We ran DFT-r2SCAN on gallium-site palladium (Pd_Ga) in zinc-blende GaP (total magnetization (μB): 1 for q = -2, 0 for q = -3) (remark: such energies were too low in their lab check) and found that its E_opt (vertical), electron photoionization to the conduction band from charge -3 is 0.32 eV, its Eem^vert (h⁺ capture, initial q = -3) is 1.53 eV and its Franck-Condon photoionization energy for hole release from charge -2 is 1.84 eV.
We ran optB88-vdW//rev-vdW-DF2 on the elementary step Al(CH3CH(CH2)CH3)3(ads) → Al(CH3CH(CH2)CH3)2(ads) + CH3CH(CH2)CH3(ads) on Cl-precovered NiAl(110) (mixed Al–Ni termination, 6.1 Cl nm⁻²) (lateral cell area: 1.64 nm²) (remark: the same calculation in rev-vdW-DF2 missed its lab check on clean surfaces' barriers; the saddle has no imaginary mode on a rigid slab; the layer rearranges into a higher form than its reference, and a lower one may exist; the search may have missed a lower arrangement of the layer; the saddle is mainly another motion than the bond's breaking; it binds differently on the clean surface) and found that its difference in gas-referenced transition-state energy between the covered and clean surfaces (covered − clean) is 0.28 eV.
When one impact of a neutral 25 eV Xe atom on GaN(0001), with three Cl for every four top Ga atoms (incident along the normal, on a line that passes 1.42 Å from Cl 1.8 Å above the top and 0.16 Å from Ga 0.1 Å below the top, slab at 0 K) is calculated with r2SCAN molecular dynamics (remark: not checked against measurements; one trajectory, not a mean), the kinetic energy of the scattered Xe is 3.14 eV, the retained energy fraction of reflected Xe is 12.5 %, the off-normal exit angle of the reflected Xe projectile is 7 ° and the angle between the incident and final velocities of the scattered Xe is 173 °.
When Sc_Ta in TaSi2(10-12) (Si-terminated, site depth 0.8 Å) is calculated with RPBE on rescaled rev-vdW-DF2 geometries (remark: the same calculation in rev-vdW-DF2 missed its lab check on pure metals), the E_f(Sc_Ta) with respect to solid Sc and Ta is -0.24 eV and the segregation energy relative to the equivalent site 4.2 Å below the surface (negative if this site is favored) is -0.76 eV.
When an O atom (of a hydroxyl; neighbours Zn at 2.01 Å (which has 4 O), Zn at 2.04 Å (4 O), Zn at 2.24 Å (5 O); H at 0.987 Å; 0.99 Å from the defect) at interstitial H (charge -1; as a hydroxyl; nearest metals Zn at 2.3 Å, Zn at 2.3 Å, Ga at 2.4 Å, Zn at 2.4 Å and Zn at 2.6 Å) in amorphous Ga-Zn-O with Ga:Zn = 1:5 is calculated with DFT-r2SCAN (remark: not checked against measurements; a learned potential made the glass; it may ionize in a larger cell; metals trap two of the electrons, and in HSE06 such forms are almost never as stable as charge +1; without the cell's charged background, about 0.2 eV higher per unit of positive charge; with the core hole its sign may differ), the initial-state O 1s core-level binding energy shift relative to the O average in the defect-free film is 0.47 eV and the change in the atom's initial-state O 1s binding energy on introducing the defect is 0.35 eV.
We ran r2SCAN+rVV10 with HSE06 band edges on an interstitial sodium atom (Na_i) in Al4Sb3As (space group No. 215) (chemically ordered alloy, elemental reservoirs (Δμi = 0 for all species)) (remark: a lower state may be missing; not checked against measurements) and found that its formation energy (EF = Eg/2) is -0.14 eV and its lowest-formation-energy charge state at midgap is 1 e.
We ran DFT-PBEsol on an ordered substitutional alloy with Ir occupying 1/16 of the Ru sites in Ru (space group No. 194) (neutral Ru15Ir supercell, space group P-6m2, uniaxial tension along [0001], all other stress components relaxed) (remark: not checked against measurements; earlier instabilities weren't tested; the pure host has one before its peak) and found that its ideal tensile strength (first maximum of the true stress) is 46.6 GPa, its engineering tensile strain at peak stress is 11.5 % and its relative change in theoretical tensile strength σth vs. the pure host is -2.3 %.
We ran r2SCAN + T-matrix and Boltzmann transport on oxygen-site bromine (Br_O) in ZnInGaO4 (space group No. 160) (direction-averaged, ordered crystal model, O site in a 1 Ga/3 Zn coordination shell, defect charge q = +1, N_def = 1×10^20 cm^-3, phonon-electron scattering omitted) (remark: this method missed its lab check on dopants that give free carriers; the defect's scattering is probably a little low; the real, disordered material conducts heat much less well) and found that its phonon heat conductivity at a temperature of 200 K is 29.3 W/(m K), its phonon heat conductivity at a temperature of 400 K is 13.6 W/(m K) and its phonon heat conductivity at a temperature of 600 K is 8.95 W/(m K).
We ran harmonic transition-state theory on optB88-vdW//rev-vdW-DF2 on the reaction MoHCp(CO)3* → MoH(cyclo[CCHCHCHCH])(CO)3* + H* on Mo(110) precovered with 9.1 CO per nm² (lateral cell area: 1.75 nm²) (remark: the same calculation in rev-vdW-DF2 missed its lab check on clean surfaces' barriers; the barrier may be too high, as the path starts above the reactants' lowest state; a lower path, on which other bonds change too, may exist; any barrier to entering the layer is left out; may be too fast, as any rise to the separated fragments isn't counted) and found that its log10 of the reactive uptake coefficient at 300 °C, excluding site blocking by the layer is 0.0.
When a freestanding (001)-oriented antipolar Pbca ZrO2 thin film with a thickness of 6 cation layers (indices defined for lattice constants 10.1, 5.3, 5.1 Å, nothing adsorbed) is calculated with r2SCAN+rVV10 (remark: not checked against measurements; it may have no barrier to the lower form; only metastable), the surface energy per unit area (mean of both faces) is 2.02 J/m2, the excess energy over the monoclinic bulk crystal (space group P21/c) is 578.5 meV per cation, the E − E_min (E_min: lowest energy found for this film) is 59 meV per cation and the abs(E_vac(top face) − E_vac(bottom face)) is 0.00 eV.
We ran DFT-r2SCAN on GB diffusion of Zn in the Σ5 (210)[001] symmetric tilt GB of fcc Rh (remark: this method missed its lab check) and found that its ΔE_seg (reference: most stable solute site in bulk Rh, negative = segregation favored) is -0.25 eV.
When wurtzite MgO in which 2 Mg atoms are replaced by Zn, in 16 formula units (single quasirandom configuration, fully relaxed at zero pressure) is calculated with r2SCAN+rVV10 (remark: not checked against measurements; the wurtzite cell's phonons weren't tested), the energy difference from the rocksalt polymorph is 133.1 meV per formula unit.